DFT results

According to HISS, O_i point defect near the interface of a-SiO₂ on a-InGaZnO₄ (2.9 Å into the amorphous InGaZnO4 from interface 2, bonded to 2 O + 1 Zn at charge +2, bonded to 1 In + 1 Si + 2 Zn at charge -2) (remark: one site in one model; includes a wider rearrangement of the stack; not converged with the cell's size; an unsure charge correction; its depth differs with its charge; the same calculation in HSE06 missed its lab check) has a transition level above valence band of amorphous InGaZnO4 (0/-2) of 2.42 eV. At the TASK level, Cu-on-Ga substitutional defect near the amorphous Al₂O₃/amorphous InGaZnO₄ heterointerface (at a depth of 1.9 Å in amorphous InGaZnO₄ from interface 1) (remark: one site in one model; a metastable level in HSE06; the glass itself may hold the carrier; includes a wider rearrangement of the stack; its depth differs with its charge; the same calculation in HSE06 missed its lab check) shows a transition level above valence band of amorphous InGaZnO4 (+2/+1) of 0.91 eV.